ordered In$_{0.5}$Ga$_{0.5}$S$_{0.125}$Se$_{0.875}$ [Pm, no. 6], uniaxial strain ∥ [010]: -2.4% / r2SCAN+rVV10 / computed smallest direct gap: 1.096 eV